When rhombohedral AlO₃Sc [R3c] is calculated with DFT-r2SCAN, the lattice constant a is 5.076 Å and the lattice constant c is 13.14 Å.
We ran DFT-PBE on a (0001) film of Cu (about 13 Å thick, with Pd for the outermost Cu) and found that its work function is 5.17 eV.
We ran DFT (LDA) on Ag at the Cd position (Ag_Cd) in tetragonal Al₅Cd₂ [I4/mmm] (site fraction 1/10) (remark: doubtful: it includes the strain energy of another functional's geometry) and found that its substitution energy is -0.34 eV.
When the fluorite CdF₂(110) surface (slab thickness = 5.6 Å) is calculated with HSE06@PBE, the ionization energy is 8.74 eV. Measurements on CdF2 (Fm-3m) find an ionisation energy of 11.7 eV (photoemission threshold, Ar-sputtered and annealed surface, UPS).